## F at an interstitial site in amorphous Ga-Zn oxide (Ga:Zn = 1:5 at. ratio), site where it relaxes to a fluoride ion in the -1 charge state, d(F–Zn) = 1.98, 2.14, 2.49 Å, E_F = E_C, μ_F = ½E(F2)
HSE06 (relaxed in HSE06) results
remark: a learned potential made the glass; not checked against measurements; one site in one model
defect formation energy, q = -1: -3.62 eV